Computed values

compound, method, remark, forward activation barrier from the adsorbed reactant [eV]
WCl₃* → WCl₂* + Cl* on the Si-terminated tetragonal WSi₂(112) surface, RPBE//rev-vdW-DF2, the top lies below the separated reactants or products, -0.03